Simulation summary

r²SCAN predicts that Al6Fe6Ca (Immm, No. 71) has a shear modulus μ of 80.3 GPa, an elastic modulus of 195 GPa, a Poisson's ratio of 0.22, a ρ of 4.83 g/cm^3, a bulk modulus of 114 GPa and an A^U of 0.86.